## Mg2IrAl3 (P63/mmc), (10-10) surface, 9.1 Å film
HSE06 results
computed band gap Eg: 0.00 eV

## Ni3Ti2(001) surface (Cmcm), 4.3 Å thick film
r²SCAN+rVV10 results
computed band gap Eg: 0.00 eV

## Al3InN4(11-20) surface (R3m), 4.8 Å thick film
MVS results
computed band gap Eg: 1.62 eV

## Ge3HfPd3Sc2(010) surface (Amm2), 17.4 Å thick film
r2SCAN results
computed band gap Eg: 0.00 eV

## OSc (R-3m)
HISS results
computed band gap Eg: 0.00 eV

## Mg3PdGa2Al3 (P-62m)
r²SCAN+rVV10 results
computed band gap Eg: 0.00 eV

## CaCl6SbTl(11-20) surface (P312), 10.5 Å thick film
HSEsol results
computed band gap Eg: 3.93 eV

## hexagonal perovskite Cl3CoRb(11-20) surface, 10.4 Å thick film
HSE06 results
remark: doubtful: the cell's symmetry or starting geometry may have kept it from a lower structure
computed band gap Eg: 3.66 eV

## BiBr6CsLi2 (R-3)
PBEsol results
computed band gap Eg: 3.29 eV

## Au6In2Pd(010) surface (C2/m), 6.2 Å thick film
HSEsol results
computed band gap Eg: 0.00 eV

## BiS3Sc (P21/m)
HISS+SOC results
computed band gap Eg: 1.78 eV

## TeZn(010) surface (Pmmn), 13.2 Å thick film
PBEsol+D3(BJ) results
computed band gap Eg: 1.40 eV
experimental value: bulk TeZn (F-43m): band gap 2.26 eV (bulk)

## BH3Na (P-1)
HSE06 results
computed band gap Eg: 5.92 eV

## Cu2MgMnS4 (I-42m)
HSE06 results
computed band gap Eg: 0.00 eV

## Hg3SeTe4Zn2 (C2)
evGW0@r²SCAN results
computed band gap Eg: 0.61 eV

## K2MgSnTe4 (I-42m)
DD-PBE0 results
computed band gap Eg: 1.76 eV

## SrMgZn (P-6m2)
r2SCAN results
computed band gap Eg: 0.00 eV

## Hg3S2Se(010) surface (Cmc21), 3.6 Å thick film
HISS+SOC results
computed band gap Eg: 2.01 eV

## AgAuSr(110) surface (Pnma), 7.9 Å thick film
optB88-vdW results
computed band gap Eg: 0.00 eV

## Na4TlI5 (Immm), (010) surface, 6.6 Å film
r2SCAN results
computed band gap Eg: 4.08 eV

## Al2NbW12 (I4/m)
PBEsol+DMFT results
computed band gap Eg: 0.00 eV

## Mn2CoO6 (C2/m), sheet, 1 layer
HSEsol results
remark: not the ground state
computed band gap Eg: 2.79 eV

## IrPdV14 (Pm-3m)
HSE06 results
computed band gap Eg: 0.00 eV

## AsSc4Te3(100) surface (I4/mmm), 14.2 Å thick film
HSEsol results
computed band gap Eg: 0.00 eV